DFT results

Calculations on YLuO3 in P3m1, #156 ((0001) biaxial strain, ε = +3.6%) with PBE yield a V/N of 13.6 Å³ per atom.
Calculations on Mg3As2 in P-3m1, #164 (constrained to the Mg3Sb2 lattice) with PBEsol yield a mean nearest-neighbour distance of 2.838 Å and an average of the 7 shortest interatomic distances from the As site of 2.944 Å.